DFT results

Within r²SCAN, the (001) Sr3In4Ga2As6 surface (P2/m, monoclinic) is found to have a surface energy per unit area of 0.46 J m⁻².
Within Boltzmann equation in PET-MAD, on a structure that the potential relaxed and DFT didn't, IrPS (Pmn21) (temperature: 300) is found to have a relative coherence contribution to the lattice thermal conductivity at 300 K (BTE, machine-learned potential) of 0.07 %, a 4-phonon scattering normalised by total scattering for heat-transporting modes at 300 K (phonon Boltzmann equation, MLFF) of 3.0 %, a κ-weighted median phonon MFP (MLIP, BTE, 300 K) of 201.7 nm, an a-axis lattice thermal conductivity at 300 K (BTE, machine-learned potential) of 62.72 W/mK, a b-axis lattice thermal conductivity at 300 K (machine-learned interatomic potential, phonon BTE) of 41.81 W/mK and a phonon thermal conductivity along the c axis at 300 K from the BTE with an ML potential of 51.42 W/mK.
Within Boltzmann equation in r2SCAN, Y4C7 (P21/c, monoclinic) is found to have a proportion of κL due to wave-like phonon tunnelling at 300 K (Boltzmann equation, r2SCAN) of 6.51 % and a mode-averaged phonon linewidth normalized by frequency at 300 K with the r2SCAN meta-GGA of 1.4 %.
Within r²SCAN, HfZrRuPtSb2 (Pmm2, orthorhombic) is found to have a density of 10.62 g/cm3, an energy relative to competing phases of 3 meV per atom and a cohesive energy of 5.84 eV per atom.
Within r²SCAN, the (111) Co2B surface (I4/mcm, tetragonal) is found to have a surface energy per unit area of 2.87 J m⁻².
Within r²SCAN, KHf2Zr4As3Te6 (Amm2, orthorhombic) is found to have a volume of 30.8 A^3/atom.
NaAlSi3As2 (R3m, rhombohedral) (temperature: 300) was studied in HSE, where its lattice thermal conductivity (LTC) along the highest-LTC direction, HSE06-BTE, 300 K equals 15.88 W/mK, its average lattice thermal conductivity without isotope scattering at 300 K from the Boltzmann transport equation using HSE06 equals 11.28 W/mK, its 4-phonon scattering normalised by total scattering for heat-transporting modes at 300 K (phonon Boltzmann equation, HSE06 hybrid DFT) equals 19.8 %, its mean free path above which phonons carry half of the heat at 300 K (Boltzmann transport, HSE06) equals 43.0 nm, its a-axis lattice thermal conductivity at 300 K (BTE, HSE06) equals 15.88 W/mK and its phononic thermal conductivity κph parallel to the crystallographic b axis at 300 K from the BTE at the HSE06 level equals 15.88 W/mK.
Within r²SCAN, MgO2 (Pa-3) is found to have a compression modulus of 143 GPa.
Within r²SCAN, In6WO12 (R-3, rhombohedral) is found to have a compression modulus of 174 GPa.
Fe3GaTe2 (P63/mmc, hexagonal) was studied in GGA-PBEsol, where its volume equals 18.6 A^3/atom.
Within HSE, Rb2Hg7S8 (P-3m1, trigonal) is found to have a calculated direct band gap of 1.35 eV.
NaBO2 (R-3c, rhombohedral) was studied in HSE, where its calculated direct band gap equals 6.04 eV.
Within r²SCAN, Tm3As2S3 (I4/mmm, tetragonal) (wavelength: 1064, thickness: 10) is found to have a b* of 15, a chroma √(a*² + b*²) of 19, a flat-surface solar absorptance of 48 %, a light transmittance τv of a layer of thickness 10 nm under daylight illumination of 71 %, a hyperbolic window width ΔE of 1.64 eV and a polarization-dependent reflectance difference (1064 nm) of 66 points.
Within r2SCAN's bands fitted to HSE06's (with spin-orbit coupling), Ge8Se7S (P-1, triclinic) is found to have a bandgap of the input band structure (HSE06 with SOC) of 1.39 eV.
Within r²SCAN, Zr2CN (C2/m, monoclinic) is found to have a CIELAB a* − b* of 16.
MgCdIn2 (I4/mmm, tetragonal) was studied in r2SCAN+rVV10, where its density equals 6.67 g/cm3, its energy relative to competing phases equals 28 meV per atom, its cohesive energy equals 2.16 eV per atom and its N(EF) equals 0.38 per eV per atom.